TiRhAl₂ [P3m1] by PBEsol (remark: without LO-TO splitting) -> maximum zone-center phonon frequency (no LO-TO splitting) 342 cm⁻¹
NiSi2 [Fm-3m], at 8 GPa by LDA (remark: without LO-TO splitting) -> maximum zone-center phonon frequency (no LO-TO splitting) 362 cm⁻¹
Cu3Au-type PdCu₃, (001)-plane biaxial strain: -0.8% by MEAM (force field) (remark: without LO-TO splitting) -> maximum zone-center phonon frequency (no LO-TO splitting) 216 cm⁻¹
RhPtAl2 [P4/mmm] by MACE-MPA-0 (machine-learned potential) (remark: without LO-TO splitting) -> maximum zone-center phonon frequency (no LO-TO splitting) 338 cm⁻¹